AlB7N4P4 (Pmm2) by PET-MAD-S 1.6+D3(BJ) (machine-learned potential) (remark: without LO-TO splitting) → ω_max(Γ) 1320 cm^-1
Al1 Ga1 In1 P3 (P3m1) by GW (G0W0@PBE) → theoretical band gap 1.89 eV